DFT results

An O atom (bonded to 1 In, 1 Ga and 2 Zn; 2.94 Å from the defect) at an O vacancy (charge 0; the missing O was bonded to 1 In, 1 Ga and 2 Zn; nearest metals Ga at 1.5 Å, In at 1.9 Å, Zn at 2.4 Å, Zn at 2.5 Å and Zn at 3.6 Å) in amorphous InGaZnO4 with a low mass density of 5.24 g cm⁻³ was studied in r²SCAN (remark: such values missed their lab check; a learned potential made the glass), where its C_Q (e²qQ/h) of ¹⁷O equals 3.22 MHz and its ηQ equals 0.80.